When a Σ = 11 (113) CSL boundary in copper with one O atom in each of voids 1 and 2 is calculated with r²SCAN (CP2K, on a learned potential's structure, mesh ang: 28, transmission mesh ang: 130), the specific resistance is 1.425 fΩ m².
We ran LDA (SIESTA, on a learned potential's structure, single-ζ) on a Σ5 (100) twist grain boundary in Cu with vacancies at both the loose site and the tight site and found that its specific resistance is 0.222 fΩ m².
When the Ru (20-21) GB + C interstitial (site #3) is calculated with r²SCAN (CP2K, on a learned potential's structure, mesh ang: 28, transmission mesh ang: 130), the specific resistance is 0.52 fΩ m².
We ran r²SCAN (CP2K, on a learned potential's structure, mesh ang: 28, transmission mesh ang: 130) on the Cu Σ11(113) GB (3× supercell) with C substituted at its most open site and a vacancy at its most compressed site and found that its specific resistance is 0.487 fΩ m².
We ran r²SCAN (CP2K, on a learned potential's structure, mesh ang: 28, transmission mesh ang: 130) on the Cu Σ9(221) GB with interstitial S at site 2 and found that its specific resistance is 0.69 fΩ m².
We ran r²SCAN (CP2K, on a learned potential's structure, mesh ang: 28, transmission mesh ang: 130) on the O-decorated Ru (10-13) grain boundary (interstitial site 1 + tight substitutional site) and found that its specific resistance is 0.657 fΩ m².